Simulation summary

At the DFT (r2SCAN) level, a CaRhF6(01-12) slab (R-3) shows a specific surface energy of 0.3 J/m^2.
At the DFT (r2SCAN) level, a SrMn2GaAsO3(213) slab (I4mm) shows a specific surface energy of 0.9 J/m^2.
At the r2SCAN+U level, a Mn4Al2B4O12Te(110) slab (I-42m) shows a specific surface energy of 0.8 J/m^2.
At the r2SCAN+rVV10 level, an AsTeCl(10-13) slab (P3c1) (remark: perhaps lowered by a distortion) shows a specific surface energy of 0.3 J/m^2.
At the DFT (r2SCAN) level, a Nb3CrMn2AlSi2(131) slab (Amm2) shows a specific surface energy of 2.1 J/m^2.
According to DFT (r2SCAN), a HfFeP(210) slab (Pnma) has a specific surface energy of 1.7 J/m^2.
According to DFT (r2SCAN), a ZrTiVCrGe2(101) slab (P2_1/m) has a specific surface energy of 1.9 J/m^2.
According to DFT (r2SCAN), a Cu3Sn(010) slab (Cmcm) has a specific surface energy of 0.9 J/m^2.
At the DFT (r2SCAN) level, a Cu6WO6F6(10-11) slab (R-3) shows a specific surface energy of 0.6 J/m^2.
According to DFT (r2SCAN), the (110) surface of LaCo2 (I41/amd) has a specific surface energy of 1.2 J/m^2.
According to DFT (r2SCAN), the (311) surface of LiTlGe7 (P-43m) has a specific surface energy of 0.7 J/m^2.
At the r2SCAN+rVV10 level, a Sn2TeS(10-14) slab (R-3m) shows a specific surface energy of 0.3 J/m^2.
According to DFT (PBEsol), a CaNbO3(201) slab (Pnma) (remark: perhaps lowered by a distortion) has a specific surface energy of 1.3 J/m^2.
According to DFT (r2SCAN), a V3Mn3RuGa(11-20) slab (R-3m) has a specific surface energy of 2.0 J/m^2.
According to DFT (r2SCAN), a Fe6AlSi(100) slab (P4/mmm) has a specific surface energy of 2.1 J/m^2.
According to r2SCAN+rVV10, a CsSrBi(001) slab (Pnma) has a specific surface energy of 0.5 J/m^2.
At the DFT (r2SCAN) level, the (213) surface of Fe2AlGe (I4/mmm) shows a specific surface energy of 1.1 J/m^2.
According to DFT (r2SCAN), a Ca2RuTcO6(011) slab (P2_1/c) has a specific surface energy of 1.5 J/m^2.
At the DFT (r2SCAN) level, a LiGaGeSiN4(101) slab (I-4) (remark: may be polar) shows a specific surface energy of 2.3 J/m^2.
At the DFT (r2SCAN) level, an Al3SbTe3(10-14) slab (R3m) shows a specific surface energy of 0.4 J/m^2.
According to DFT (r2SCAN), a MgTi3C2N2(01-18) slab (R-3m) has a specific surface energy of 1.5 J/m^2.
At the DFT (r2SCAN) level, the (112) surface of Mn5Co2Al (P4/mmm) shows a specific surface energy of 2.1 J/m^2.
At the DFT (r2SCAN) level, a NaAgMoO4(031) slab (Imma) (remark: may be polar) shows a specific surface energy of 0.5 J/m^2.
According to DFT (r2SCAN), the (100) surface of Zn2Co3IrS8 (P-43m) (no spin) (remark: may be polar) has a specific surface energy of 1.0 J/m^2.